B8 MgTe (under biaxial strain of +1.5% in the (0001) plane) was studied in TASK, where its average electron effective mass equals 0.32 m_e.

In experiments on CdF2 (Fm-3m), the electron mass is 0.4 m_e. Within PBEsol, PbCl2-type CdF2 is found to have an average electron effective mass of 0.33 m_e.

Within r2SCAN+D3(BJ)-ATM, AlScLu2O6 (#12) (-3% [010] uniaxial strain) is found to have an average electron effective mass of 0.66 m_e.

Rb2TeSeS4 (#1) (+2.4% [001] uniaxial strain) was studied in r2SCAN+D3(BJ)-ATM, where its average electron effective mass equals 0.80 m_e.

Ag2InF5 (Cmcm) (+0.5% biaxial strain in the (010) plane) was studied in PBEsol, where its average electron effective mass equals 0.48 m_e.

CsMg4SbAs2 (P4/mmm) (+2% biaxial strain in the (100) plane) was studied in LDA, where its average electron effective mass equals 0.18 m_e.

calcite-type InBO3 (#167) was studied in PBEsol, where its average electron effective mass equals 0.44 m_e.

TlY2RbSe4 (#187) was studied in r2SCAN, where its average electron effective mass equals 0.72 m_e.

PbCdF4 (C2/m) (on the lattice of PbCuF4) was studied in LAK, where its average electron effective mass equals 0.54 m_e.

Be3Cd3SeTe5 (P3m1) was studied in SCAN+rVV10, where its average electron effective mass equals 0.16 m_e.

Within PBEsol, Au2PbGeO4 (#23) (remark: doubtful) is found to have an average electron effective mass of 1.46 m_e.

HfLa2SrO6 (#148) was studied in r2SCAN, where its average electron effective mass equals 0.60 m_e.

Bi2CdS4 (#166) was studied in rev-vdW-DF2, where its average electron effective mass equals 0.21 m_e.

Au2TlKI4 (#23) was studied in r2SCAN (remark: doubtful), where its average electron effective mass equals 1.01 m_e.

AgAuCdSiS4 (I-4) was studied in BLYP, where its average electron effective mass equals 0.12 m_e.

Cd2Mg3S3Se2 (Imm2) (-1.6% biaxial strain in the (010) plane) was studied in r2SCAN, where its average electron effective mass equals 0.22 m_e.

cubic perovskite SnSrO3 was studied in HSE06, where its average electron effective mass equals 0.23 m_e.

Nb2FeS6 (#8) (+0.8% [010] uniaxial strain) was studied in MS0, where its average electron effective mass equals 0.51 m_e.

GaSe2 (#1) (+2.4% [100] uniaxial strain, lateral dimensions fixed) was studied in HSE06, where its average electron effective mass equals 0.25 m_e.

SnGaCuSe4 (#82) was studied in HSE06, where its average electron effective mass equals 0.17 m_e.

PbZrSn2O6 (#99) was studied in r2SCAN, where its average electron effective mass equals 0.36 m_e.

Within PBEsol, TaNi2LaO6 (#146) is found to have an average electron effective mass of 2.64 m_e.

C2H6Hg (#14) was studied in r2SCAN+D3(BJ)-ATM+SOC, where its average electron effective mass equals 0.90 m_e.

Within r2SCAN, Rb2TeCl4Br2 (#139) is found to have an average electron effective mass of 0.53 m_e.

Al4BP5 (#119) was studied in SCAN+rVV10, where its average electron effective mass equals 0.38 m_e.

Within r2SCAN+rVV10, Cs2Na2HfSe4 (C222) is found to have an average electron effective mass of 0.48 m_e.

Within GLLB-SC, BeAsP (#33) is found to have an average electron effective mass of 0.46 m_e.

Within HSE06, C10H8Br2F2N2Pd (#2) (remark: doubtful) is found to have an average electron effective mass of 1.88 m_e.

CaMg2S3 (C2/m) was studied in TASK (remark: doubtful), where its average electron effective mass equals 0.44 m_e.

C4H4TlI3N2 (#2) (-1.5% [010] uniaxial strain) was studied in r2SCAN+D3(BJ) (remark: doubtful), where its average electron effective mass equals 1.76 m_e.

Mg4SnSe5 (R-3m) (+3.38% shear strain between [0001] and [11-20]) was studied in HSE06 (remark: doubtful), where its average electron effective mass equals 0.27 m_e.

Within r2SCAN+D3(BJ), Ag2N2C2SO (Pm) is found to have an average electron effective mass of 0.68 m_e.